First-principles data

Formula  Symmetry  System  Theory  S at carrier concentration 1e+18 cm⁻³ and T = 900 K [μV/K]  S at carrier concentration 1e+19 cm⁻³ and T = 900 K [μV/K]  S at carrier concentration 1e+20 cm⁻³ and T = 900 K [μV/K]  S at carrier concentration 1e+21 cm⁻³ and T = 900 K [μV/K]
Rb2As3  No. 69  hole-type charge carriers  HSE06 + SOC  467  394  210  70